pristine molybdenum (110) substrate, surface Mo atom (bonded to H and 10 Mo, and to B of the adsorbate; level with the adsorbate-free surface's top heavy atom; one of 3 alike) beside intact adsorbed BH3, θ = 0.89 nm⁻² by r²SCAN+rVV10 => bonded Mo–H distance 2.04 Å, length of the shortest molybdenum–molybdenum bond 2.68 Å, longest Mo-Mo bond distance 3.14 Å, d(Mo–B_ads) 2.29 Å
wurtzite AlN [P63mc], Hg on Al's site, charge +1, spin 1, about Cs symmetry, nucleus: Al with 4 N at 1.87 to 1.90 Å, 3.84 Å from the atom with the most spin, mean of 2 alike by DD-PBE0 on HSE06 geometries => aluminum-27 nuclear quadrupole coupling eQV_zz/h -3.03 MHz, local spin population from Voronoi analysis 0.004 electrons
Ta-doped Σ27(115)[1-10] STGB in fcc Cu, one impurity atom per 1.00 nm² by r2SCAN meta-GGA (remark: not checked against measurements) => solute energy at the most stable free-surface site on either side of the fracture, relative to substitutional solution in bulk Cu (negative = segregates) -0.25 eV
Ga1 Sb1 [F-43m], Ga PKA, individual trajectory, 144-atom cell, T = 0 K, struck atom bound to 4 Sb atoms and given 14.3 eV of kinetic energy, directed about 3° from [111] and 3° from the direction of a bonding partner, Sb atom 2.6 Å forward along the recoil axis at a lateral offset of 0.1 Å by r2SCAN meta-GGA (remark: not checked against measurements) => stored energy of the relaxed damage 4.07 eV
gas-phase oxidative addition of Si₂H₆ to the Rh amidinate Rh(Me-amd)(CO)₂ to give Rh(Me-amd)(SiH₃)₂(CO)₂, Me-amd: N,N'-dimethylacetamidinate by PBE0-D3(BJ)//ωB97X-D3(BJ) (remark: the same calculation in ωB97M-V missed its lab check on activation energies) => H(TS) − H(separated reactants) at 298 K on the singlet (S = 0) surface 36.0 kJ/mol
BAs:Te (F-43m, N_Te = 5.7×10²⁰ cm⁻³, 1.56% of As sites), neutral dopants on a regular lattice, r2SCAN cell of the dopant-free crystal, SOC off by TASK on r²SCAN geometries (remark: the same calculation in HSE06 missed its lab check) => Fermi level with the valence band maximum set to zero 1.736 eV, electron optical mass 0.315 m_0, unscreened free-carrier plasma energy 1.58 eV
a free-standing (111) film of 5 cation layers cut from polar orthorhombic (Pca21) HfO2, polar axis c, 1×2 cell, with 1 × (O²⁻ added on the positive face and O²⁻ taken off on the negative face) per 90 Å² cell by r²SCAN on r²SCAN+rVV10 geometries (remark: not checked against measurements) => energy of the modified slab minus that of the bare slab, per pair of charges added to the faces -0.841 eV, vacuum level of the positively polarized surface relative to the negatively polarized surface 0.41 eV
polar Pca2_1 Hf₀.₅Zr₀.₅O₂(001) slab between the N faces of two TiN(111) electrodes shorted together, 8 cation planes thick, ordered alloy, rock-salt TiN strained to fit the film, abrupt single-domain model, polarization counted from cubic fluorite, with 1/2 O removed for each outermost cation at its top interface, polarized away from the top interface, at the interface that the polarization points toward by r²SCAN+rVV10 (remark: not checked against measurements; the film reconstructed here) => interplanar distance from the film's interfacial cation layer to the nearest electrode plane 2.11 Å, buckling of the interfacial electrode plane 0.15 Å, σ_Bader (electrode half next to the interface) -3.56 e/nm², average Bader charge of the film's outermost O atoms -1.26 e, Δz_max of the film's O beyond its outermost cations 0.48 Å
Ga-Zn-O in the amorphous phase (Ga:Zn at. ratio 1:5), Ga atom (with a share of the trapped electrons; neighbours O at 1.89, 1.90 and 2.06 Å; nearest metal Zn at 2.42 Å; 3.33 Å from the defect) at interstitial H (charge -1; as a hydroxyl; nearest metals Ga at 2.4 Å, Zn at 2.4 Å, Zn at 2.8 Å, Zn at 3.0 Å and Zn at 3.1 Å) by r2SCAN meta-GGA (remark: a learned potential made the glass; metals trap two of the electrons, and in HSE06 such forms are almost never as stable as charge +1; includes a lasting rearrangement of the glass) => Δns in the atomic sphere relative to the same atom without the defect 0.14
sapphire (Al₂O₃), substitutional cobalt impurity at the aluminum site, charge +1, spin 1/2, about C3 symmetry, nucleus: Al with 6 O at 1.83 to 2.01 Å, 2.64 Å from the atom with the most spin by DD-PBE0 on HSE06 geometries => aluminum-27 nuclear quadrupole coupling eQV_zz/h 4.61 MHz, local spin population from Voronoi analysis 0.002 electrons
one H atom captured in an O vacancy in a-InSnZnO_x (In:Sn:Zn = 1:1:1), averaged across sites, EF at the CBM, relative to half the O₂ and half the H₂ energies by r2SCAN meta-GGA (remark: a learned potential made the glass; not checked against measurements) => defect formation energy, q = +1 2.93 eV
GaN [P63mc], F on N's site at the threading mixed (a+c) dislocation, Burgers vector 1/3⟨11-23⟩, line along [0001], glide plane (1-100), lowest core structure found, one defect per 10.4 Å of line by r2SCAN meta-GGA => nearest-neighbor distance of F in bulk, q = +2 2.21 Å, Lowdin charge of F, bulk defect in charge state +2 -0.41 e
CH₂NCHCH* → CHCHN* + CH₂* on Al-terminated Ni₂Al₃(10-11) by rev-vdW-DF2 (remark: this method missed its lab check) => activation barrier relative to the adsorbed reactant 1.16 eV
diamond-cubic Ge, carbon at a substitutional site neighboring an oxygen interstitial, at the measured lattice, charge 0, Cs symmetry, local vibrational mode: the highest of 5, an asymmetric Ge-O-Ge stretch by DFT (PBEsol) => vibrational wavenumber in the harmonic approximation using a cell with 64 sites and a single k point 828 cm^-1
a-InGaZnO (In:Ga:Zn = 1:3:6), O atom (bonded to 1 Ga and 2 Zn at 1.85 to 1.97 Å), pristine, quenched model 8 by LAK on r²SCAN geometries (remark: such values missed their lab check; a learned potential made the glass) => ¹⁷O quadrupole coupling constant (C_Q) 5.01 MHz
In-Zn-O in the amorphous phase (In:Zn at. ratio 2:1), O atom (neighbours In at 2.08 Å (which has 5 O), In at 2.15 Å (6 O), In at 2.19 Å (6 O), In at 2.23 Å (6 O)), pristine, quenched model 4, 1 eV broadening, energies calibrated against the measured ZnO peak by LAK with a full core hole on r²SCAN geometries (remark: not checked against measurements; a learned potential made the glass) => O K-edge XAS peak cross-section (1st of 2 peaks) 1.08 Mb, oxygen K-edge photoabsorption cross section at peak 2 of 2 0.71 Mb
a-SiO₂ terminated by OH at an areal density of 4.1 nm⁻², band of the bend of OH bonded to Si (mixed with the motion of the slab's own bonds; the lower in wavenumber of 2 such; one mode per cell) at the reacting site before the step O-H* + SiH2I2 → O-SiH2I* + HI, supercell cross-section 1.5 nm² by DFT (PBEsol) (remark: not checked against measurements; one small patch, and a learned potential made the glass; less sure, as it couples to atoms that were held; rough, from few k-points) => absolute IR intensity A per cell (E ∥ surface, both directions summed) 380 km/mol
In-Zn-O in the amorphous phase (In:Zn at. ratio 1:2), O atom (bonded to 1 In and 3 Zn; 2.54 Å from the defect) at interstitial H (charge -1; as a hydroxyl; nearest metals Zn at 2.5 Å, Zn at 2.6 Å, Zn at 2.7 Å, Zn at 2.8 Å and Zn at 2.9 Å) by r2SCAN meta-GGA (remark: not checked against measurements; a learned potential made the glass; it may ionize in a larger cell; metals trap two of the electrons, and in HSE06 such forms are almost never as stable as charge +1; includes a lasting rearrangement of the glass; without the cell's charged background, about 0.2 eV higher per unit of positive charge; with the core hole its sign may differ) => initial-state chemical shift of the O 1s binding energy from its mean in the defect-free film -0.34 eV, initial-state O 1s core-level binding energy shift relative to the same atom in the defect-free structure -0.10 eV
OH⁻ attack on a SiF₃-OSi(OH)₃ cluster representing SiO₂ with Si–O bond rupture in aqueous medium, 6 added explicit waters, c(etchant) = 1 mol/L, along the associative path by ωB97M-V/SMD//B3LYP-D4 (remark: this method missed its lab check) => ΔEel(separated reactants → reactant complex) -103.4 kJ/mol, relative electronic energy of TS1 (Si–O bond forming, separated reactants = 0) -96.6 kJ/mol, relative electronic energy of the first intermediate (adduct, separated reactants = 0) -114.0 kJ/mol, Eel(TS2, 2 H transfers) − Eel(separated reactants) -97.5 kJ/mol, electronic energy change on forming the second intermediate (an adduct) from the isolated reactants -177.1 kJ/mol, TS3 electronic energy referenced to the free reactants (Si-O bond-forming step) -137.1 kJ/mol
zinc solute at the Σ9 (114)[1-10] coincidence-site-lattice symmetric tilt boundary in bcc tungsten, substitutional at the most compressed W site, one solute per 0.85 nm² by r2SCAN meta-GGA (remark: this method missed its lab check) => solute segregation energy, referenced to a substitutional site in bulk W (negative values favour segregation) -0.97 eV
Ga-Zn-O in the amorphous phase (Ga:Zn at. ratio 1:2), Ga atom (bonded to 4 O; 2.63 Å from the defect) at an O vacancy holding two H (charge +2; as one H on metal and a hydroxyl; the missing O was bonded to 4 Zn; nearest metals Zn at 1.8 Å, Zn at 1.9 Å, Zn at 2.1 Å, Zn at 2.4 Å and Zn at 3.4 Å) by r2SCAN meta-GGA (remark: such values missed their lab check; a learned potential made the glass) => ⁷¹Ga NMR quadrupolar coupling parameter C_Q 13.1 MHz, asymmetry parameter η of the electric field gradient tensor 0.58
Ta₂O₅ (amorphous, 4.7 surface OH per nm²), surface O atom (bonded to H and Ta, and to Ta of the adsorbate; 2.2 Å below the adsorbate-free surface's top heavy atom) beside the adsorbed product of the step O-H* + Ta(NtBu)(NEt2)3 → O-Ta(NtBu)(NEt2)2* + HNEt2, θ = 0.79 nm⁻² by PBEsol ΔSCF on r²SCAN+rVV10 geometries (remark: its lab check passed, but had no case like this; one small patch, and a learned potential made the glass; the surface is metastable, as it has a lower form; the product may have lower forms) => O 1s binding energy (referenced to the vacuum level of the adsorbate-free surface, calibrated to one measured line) 536.05 eV, ΔBE(O 1s) vs. the substrate peak 0.70 eV
2D heterojunction of monolayer HfSe₂ and polar α-In₂Se₃-structured monolayer Al₂Se₃, 1×1 HfSe₂ on the tetrahedral side of a 1×1 polar layer strained to match, P toward HfSe₂ by HSE06 on r²SCAN+rVV10 geometries (remark: not checked against measurements) => Ev(HfSe₂) − Ev(polar layer) -0.907 eV, HfSe₂ VBM with respect to the vacuum level below the polar layer -8.018 eV, conduction band discontinuity, Ec(HfSe₂) − Ec(polar layer) -1.978 eV, lowest conduction-band energy of HfSe₂ referred to the vacuum on the polar-layer side of the heterostructure -6.735 eV
interstitial O near the interface of amorphous HfO2 on amorphous InGaZnO4, 5.5 Å into the amorphous HfO2 from interface 2, bonded to 2 Hf + 1 O at charge +2, bonded to 3 Hf at charge -2, Fermi level at the VBM of amorphous InGaZnO4, against O2 molecules by HISS (remark: one site in one model; the defect moves or rebonds away from this site; not checked against measurements) => formation energy (q = +2) -2.94 eV, formation energy (q = 0) 0.69 eV
4H-SiC(0001) with one OH group on each top-layer Si, reaction O-H* + AlMe3 → O-AlMe2* + CH4 (first ligand exchange), slab area 0.98 nm² per cell by transition-state theory on r²SCAN+rVV10 (remark: this method missed its lab check on barriers; a lower path may exist; on the hexagonally stacked one of this polytype's two terraces) => log10 reaction rate (s⁻¹ per free site, from the gas, 1 Torr, 100 °C) 3.9, log10 reaction rate (s⁻¹ per free site, from the gas, 1 Torr, 200 °C) 2.8, log10 reaction rate (s⁻¹ per free site, from the gas, 1 Torr, 300 °C) 2.1, log10 reaction rate (s⁻¹ per free site, from the gas, 1 Torr, 400 °C) 1.6, log10(k/s⁻¹) from the adsorbed state at 100 °C 7.2, log10(k/s⁻¹) from the adsorbed state at 200 °C 8.3
In-Zn-O in the amorphous phase (In:Zn at. ratio 1:1), Zn atom (bonded to 5 O at 1.98 to 2.17 Å), pristine, quenched model 6 by LAK on r²SCAN geometries (remark: such values missed their lab check; a learned potential made the glass) => ⁶⁷Zn quadrupolar coupling constant C_Q 21.8 MHz
Mn-segregated Mo(110)/TiN(001) coincidence interface, one impurity atom per 0.84 nm², near-coincidence match of 12:10 surface cells, in-plane rotation 26.2°, misfit accommodated by straining TiN -1.9% and -4.1% by r2SCAN meta-GGA (remark: this method missed its lab check; an idealized interface, with no sites tried inside the TiN; the fracture surfaces are metastable) => Rice-Wang change in cleavage work per impurity atom (negative when embrittling), impurity left on the Mo side of the cleaved interface -0.67 eV, solute-induced change in work of separation, with the solute on the Mo side after fracture -0.13 J m-2
In-Zn-O in the amorphous phase (In:Zn at. ratio 1:5), O atom (bonded to 1 In and 3 Zn; 2.22 Å from the defect) at an O vacancy (charge 0; the missing O was bonded to 4 Zn; nearest metals Zn at 1.6 Å, Zn at 1.7 Å, Zn at 1.8 Å, Zn at 2.0 Å and Zn at 3.4 Å) by r2SCAN meta-GGA (remark: such values missed their lab check; a learned potential made the glass) => ¹⁷O quadrupole coupling constant (C_Q) 1.82 MHz, asymmetry parameter η of the electric field gradient tensor 0.50
reaction Ir(EtCp)(CO)2* → Ir(CO)2* + (EtCp)* on Ir(111) precovered with 7.4 O per nm², cell cross-section 1.61 nm^2 by harmonic transition-state theory on optB88-vdW//rev-vdW-DF2 (remark: the same calculation in rev-vdW-DF2 missed its lab check on clean surfaces' barriers; may be too fast, as any rise to the separated fragments isn't counted) => base-10 logarithm of the forward reaction rate constant in s⁻¹ at 200 °C 9.7, base-10 logarithm of the forward reaction rate constant in s⁻¹ at 300 °C 10.4, base-10 logarithm of the forward reaction rate constant in s⁻¹ at 400 °C 10.9, log10(sr) at 300 °C, with sr the reactive sticking coefficient without blocking by the layer 0.0
(2×2)-O/Ru(0001) (0.25 ML, hcp hollow), C atom (bonded to H and C, and to 2 Ru of the surface; one of 2 alike) of intact adsorbed C2H2, θ = 0.99 nm⁻² by r²SCAN on r²SCAN+rVV10 geometries => Bader atomic charge q(C) in the electronic ground state -0.27 e, Bader charge on C in the core-hole state, including the charge of the hole -1.16 e, screening electrons gained by the adsorbate with the core hole (Bader count, which overstates charge transfer) 1.00
InGaZnO4 (R3m) with W on 4% of the In sites (4.9×10²⁰ cm⁻³), crystal with Ga and Zn in separate layers, periodic array of neutral dopants, at the undoped r2SCAN lattice, site symmetry 3m, no spin-orbit coupling by TASK on r²SCAN geometries (remark: the same calculation in HSE06 missed its lab check; dopant states pin the Fermi level, so the carrier count is an estimate) => Fermi level with the valence band maximum set to zero 3.050 eV, doping-induced increase in optical bandgap 0.383 eV, electron optical mass 0.328 m_0, unscreened free-carrier plasma energy 0.800 eV
Ga₂O₃ (amorphous), O atom (bonded to 3 Ga; 3.99 Å from the defect) at interstitial H (charge +1; as a hydroxyl; nearest metals Ga at 2.4 Å, Ga at 2.5 Å, Ga at 2.7 Å, Ga at 3.0 Å and Ga at 3.5 Å) by LAK on r²SCAN geometries (remark: such values missed their lab check; a learned potential made the glass; includes a lasting rearrangement of the glass) => ¹⁷O quadrupole coupling constant (C_Q) 5.11 MHz